Mg-Ga compound Mg2Ga7 (space group P-31m)
functional: DFT (r2SCAN)
unscreened plasma energy of free electrons: 8.13 eV
least unscreened plasma energy over polarisations: 6.31 eV
lowest plasmon: 13.43 eV
plasmonic quality −ε1/ε2 at 633 nm: 0.98
sunlight absorbed by an opaque piece: 18 %
daylight through a 10 nm film: 10 %

Y5Si2Sb2 (space group Cmce)
functional: r2SCAN+rVV10
unscreened plasma energy of free electrons: 2.00 eV
least unscreened plasma energy over polarisations: 1.49 eV
lowest plasmon: 14.80 eV
sunlight absorbed by an opaque piece: 56 %
daylight through a 10 nm film: 32 %
width of hyperbolic range: 0.00 eV

Pd3PtGe (space group C2/m)
functional: DFT (r2SCAN)
unscreened plasma energy of free electrons: 4.66 eV
least unscreened plasma energy over polarisations: 3.72 eV
plasmonic quality −ε1/ε2 at 633 nm: 0.43
sunlight absorbed by an opaque piece: 35 %
daylight through a 10 nm film: 26 %
width of hyperbolic range: 0.00 eV

Ir-Ga-Al compound IrGa2Al (space group Cmcm)
functional: DFT (r2SCAN)
unscreened plasma energy of free electrons: 4.68 eV
least unscreened plasma energy over polarisations: 3.67 eV
lowest plasmon: 18.07 eV
sunlight absorbed by an opaque piece: 45 %
daylight through a 10 nm film: 26 %
width of hyperbolic range: 0.00 eV

HfTiCSe (space group R3m)
functional: DFT (r2SCAN)
unscreened plasma energy of free electrons: 1.96 eV
least unscreened plasma energy over polarisations: 1.56 eV
lowest plasmon: 21.31 eV
sunlight absorbed by an opaque piece: 53 %
daylight through a 10 nm film: 39 %
width of hyperbolic range: 0.00 eV

Cu4Au5In (space group P4/mmm)
functional: DFT (r2SCAN)
unscreened plasma energy of free electrons: 7.87 eV
least unscreened plasma energy over polarisations: 7.00 eV
plasmonic quality −ε1/ε2 at 633 nm: 1.8
sunlight absorbed by an opaque piece: 20 %
daylight through a 10 nm film: 39 %
width of hyperbolic range: 0.00 eV

Sr-Pd-Ag compound Sr3Pd7Ag2 (space group R-3m)
functional: DFT (r2SCAN)
unscreened plasma energy of free electrons: 3.14 eV
least unscreened plasma energy over polarisations: 2.71 eV
plasmonic quality −ε1/ε2 at 633 nm: 0.17
sunlight absorbed by an opaque piece: 43 %
daylight through a 10 nm film: 26 %
width of hyperbolic range: 0.00 eV

YAgGe2 (space group P4/mmm)
functional: DFT (r2SCAN)
unscreened plasma energy of free electrons: 6.17 eV
least unscreened plasma energy over polarisations: 6.10 eV
lowest plasmon: 14.82 eV
plasmonic quality −ε1/ε2 at 633 nm: 0.76
sunlight absorbed by an opaque piece: 28 %
daylight through a 10 nm film: 25 %

V-W-Mn compound V6WMn2 (space group C2/m)
functional: DFT (r2SCAN)
unscreened plasma energy of free electrons: 5.05 eV
least unscreened plasma energy over polarisations: 4.54 eV
lowest plasmon: 11.14 eV
sunlight absorbed by an opaque piece: 35 %
daylight through a 10 nm film: 14 %
width of hyperbolic range: 0.00 eV

SrIrGa (space group P-6m2)
functional: DFT (r2SCAN)
unscreened plasma energy of free electrons: 4.48 eV
least unscreened plasma energy over polarisations: 2.97 eV
lowest plasmon: 6.47 eV
plasmonic quality −ε1/ε2 at 633 nm: 0.01
sunlight absorbed by an opaque piece: 46 %
daylight through a 10 nm film: 23 %

Y-Pd-Ga compound Y2PdGa2 (space group C2/m)
functional: DFT (r2SCAN)
unscreened plasma energy of free electrons: 3.03 eV
least unscreened plasma energy over polarisations: 1.79 eV
lowest plasmon: 13.37 eV
plasmonic quality −ε1/ε2 at 633 nm: 0.42
sunlight absorbed by an opaque piece: 43 %
daylight through a 10 nm film: 38 %

Sc2PdGe (scandium palladium germanide) (space group P2_1/m)
functional: DFT (r2SCAN)
unscreened plasma energy of free electrons: 1.83 eV
least unscreened plasma energy over polarisations: 0.87 eV
lowest plasmon: 13.69 eV
plasmonic quality −ε1/ε2 at 633 nm: 0.04
sunlight absorbed by an opaque piece: 45 %
daylight through a 10 nm film: 29 %